ScGa/c-BN(001); r2SCAN; interface energy per unit area 1.46 J/m2
IrO2(110) contact to 1L WSSe (S side down); r2SCAN+rVV10; unrelaxed interfacial cleavage energy 0.652 J/m2; interlayer spacing at the contact 2.059 Å; work function Φ of the contact 6.057 eV; change in vacuum level upon adsorption of the 2D material -1.473 eV
Zr5Ge3/ZnTe(001); r2SCAN; interface energy per unit area 0.26 J/m2
Pt2B(0001) [P6_3/mmc] on a PtSb(10-11) [P6_3/mmc] substrate; r2SCAN+rVV10; work per unit area to separate the interface into two free surfaces 2.78 J/m2; minimum atom–atom distance between film and substrate 2.57 Å; ΔΦ (film relative to the substrate) 0.37 eV
YAu/Ge(111); r2SCAN; interface energy per unit area -0.06 J/m2
Ge→Se substitution at the PdGe(001)/Ge(111) junction interface, sheet concentration of 1.2×10¹⁴ atoms/cm²; r2SCAN (remark: an idealized interface; this method failed its lab check); energy on the substitutional site in the interior of Ge relative to the main interface site 2.40 eV; relative energy ΔE (Ge site, Ge atomic layer 6, main interface site = 0) 2.28 eV; ΔE (substituting for Ge in Ge atomic layer 3, relative to the main interface site) 1.53 eV; energy with respect to the main interfacial site when replacing Ge in the first atomic layer of germanium 1.15 eV; relative energy E_rel at the germanium site in the 1st atomic plane of PdGe (main interface site taken as zero) 0.00 eV; relative energy E_rel at the germanium site in the 4th atomic plane of PdGe (main interface site as reference) 1.00 eV
WSi2/CdSe(0001); r2SCAN; interface energy per unit area 1.90 J/m2
C impurity on the N site at the interface between HfN(111) and GaN(0001), sheet concentration of 0.71×10¹⁴ atoms/cm²; r2SCAN (remark: carriers limit the shift; an idealized interface; this method failed its lab check on Si and Ge); Schottky barrier height change for electrons relative to the clean interface 0.01 eV
GaSb(110) [F-43m]/CdSe(110) [F-43m] heterointerface; r2SCAN+rVV10 (remark: this method missed its lab check); conduction band offset of the film with respect to the substrate 0.71 eV
ScIr2/Si(111); r2SCAN; interface energy per unit area -0.02 J/m2
NiB/6H-SiC(000-1); r2SCAN with HSE06 band edges (remark: this method failed its lab check); Schottky barrier height for electrons 0.76 eV; Schottky barrier height for holes 2.15 eV
RuAl(110) [Pm-3m] on an Y2O3(110) [Ia-3] substrate; r2SCAN+rVV10; minimum atom–atom distance between film and substrate 1.86 Å; interface dipole barrier 2.39 eV
Cu(110) [Fm-3m] on a PbO(100) [Pbcm] substrate; r2SCAN+rVV10 (remark: this method failed a lab check: work of separation); work per unit area to separate the interface into two free surfaces 0.81 J/m2
Pd(111)–layered boron nitride-structured BN(0001) interface; r2SCAN+rVV10 (remark: this method failed its lab check); reversible work per unit area to separate the interface into two free surfaces 0.63 J/m2; work of adhesion Wad (at most 2γ_metal) 0.63 J/m2; contact angle 132 deg
ZrSeS on Mo0.25W0.75Te2; r2SCAN+rVV10 with HSE06 band edges (remark: unreliable, as it has next to no gap; this method failed a lab check: barrier for holes); valence band offset of the bottom layer with respect to the top layer 1.286 eV
GaN channel with a SiO0.44N1.04 dielectric; dielectric-dependent PBE0 (remark: a learned potential made the glass); theoretical insulator band gap 5.788 eV